With r2SCAN with semicore states, we obtain for an O atom (bonded to 2 Ga and 1 Zn at 1.86 to 1.92 Å) in amorphous InGaZnO$_{4}$ with a low mass density of 5.53 g cm⁻³ (defect-free quenched configuration #3) (remark: such values missed their lab check; a learned potential made the glass) a quadrupole coupling C_Q of ¹⁷O of 4.74 MHz.
With HSE06 on r2SCAN geometries, we obtain for an O atom (bonded to 2 Ga and 1 Zn; 2.65 Å from the defect) at an O vacancy holding one H (charge +1; as H on metal; the missing O was bonded to 3 In and 1 Ga; nearest metals Ga at 2.1 Å, In at 2.2 Å, In at 2.3 Å, In at 2.6 Å and Zn at 3.6 Å) in amorphous In-Ga-Zn oxide (In:Ga:Zn = 3:2:1) (remark: such values missed their lab check; a learned potential made the glass; the sign means little, as η is near 1) a quadrupole coupling C_Q of ¹⁷O of 4.28 MHz.
Calculations on an O atom (bonded to 1 In, 1 Ga and 1 Zn at 1.85 to 2.08 Å) (the lower in coupling of 2 such) in non-crystalline In–Ga–Zn oxide with [In]:[Ga]:[Zn] = 1:3:2 (defect-free quenched configuration #4) with LAK on r2SCAN geometries (remark: such values missed their lab check; a learned potential made the glass) yield a quadrupole coupling C_Q of ¹⁷O of 3.78 MHz.
With HSE06 on r2SCAN geometries, we obtain for an O atom (bonded to 1 In and 3 Zn; 3.59 Å from the defect) at an O vacancy holding two H (charge +2; as one H on metal and a hydroxyl; the missing O was bonded to 1 In and 3 Zn; nearest metals Zn at 1.9 Å, Zn at 2.0 Å, Zn at 2.4 Å, In at 2.6 Å and Ga at 3.1 Å) in non-crystalline In–Ga–Zn oxide with [In]:[Ga]:[Zn] = 1:1:4 (remark: such values missed their lab check; a learned potential made the glass) a quadrupole coupling C_Q of ¹⁷O of -2.13 MHz.